DFT results

Ca4Sb3 in No. 220 | PBEsol, quasi-harmonic to first order | αL (directional mean, 300 K, PBEsol): 17.8 10⁻⁶/K | average linear thermal expansion coefficient from 300 to 1000 K calculated with PBEsol: 18.5 10⁻⁶/K | thermodynamic Gruneisen parameter γth from PBEsol at room temperature: 1.58 | PBEsol thermal pressure coefficient at room temperature: 2.19 MPa/K